DFT results

HSE06@PBE predicts that the (11$\bar{2}$0) surface of AlLiS$_{2}$ (P3m1, No. 156) (9.4 Å film) has a computed direct gap E$_{g}$,dir of 3.621 eV.

HSE06@PBE predicts that GaInO$_{2}$ (R3m, No. 160) has a computed direct gap E$_{g}$,dir of 0.589 eV.